Computed values

Formula & Symmetry & Case & Method & N(E) within ~0.4 eV of E$_F$ [states/eV per atom] \\
\hline
2H-NbSe2 & P63/mmc & - & rMS-RPBEl & 0.727 \\
AuCu3 & I4/mmm & neutral Cu vacancy (site 1 of 2), 32-atom cell & r2SCAN+SOC & 0.296 \\
Zn$_2$BaSb$_2$ & I4/mmm & silicon replacing antimony (Si$_\text{Sb}$), 1 out of 10 & PBEsol & 0.225 \\
In$_3$Pt$_2$ & P$\bar{3}$m1 & gold replacing indium (Au$_\text{In}$) (11-fold site), 1 out of 18 & HSE06 & 0.209 \\